First-principles data

With PET-OMat-S (machine-learned potential), we obtain for AlIn (P4/mmm) (+4.5% uniaxial strain along [001]) (remark: doubtful: it relaxed to a cell whose proportions differ from the given one's by over 8%) a lowest zone-center optical phonon frequency (negative if imaginary) of 67.89 cm^-1.

Calculations on SnPb2Se2Te (P-3m1) with SevenNet-l3i5 (machine-learned potential) yield a lowest zone-center optical phonon frequency (negative if imaginary) of 27.15 cm^-1.

Calculations on HfGeO4 (I41md) with SevenNet-l3i5 (machine-learned potential) yield a lowest zone-center optical phonon frequency (negative if imaginary) of 88.79 cm^-1.

With MACE-MPA-0+D3(BJ) (machine-learned potential), we obtain for ordered W0.25Mo0.75S2 (Imm2) a lowest zone-center optical phonon frequency (negative if imaginary) of 22.52 cm^-1.

Calculations on Mg2CaSb2 (P-3m1) with DFT (r2SCAN) yield a lowest zone-center optical phonon frequency (negative if imaginary) of 79.76 cm^-1.

With MACE-MPA-0 (machine-learned potential), we obtain for NbZrHf2O8 (Cmmm) a lowest zone-center optical phonon frequency (negative if imaginary) of 70.06 cm^-1.

With revPBE, we obtain for MgSiNSb (P3m1) a lowest zone-center optical phonon frequency (negative if imaginary) of 122.2 cm^-1.

With DFT-PBE, we obtain for VGaC2 (R3m) a lowest zone-center optical phonon frequency (negative if imaginary) of 153.6 cm^-1.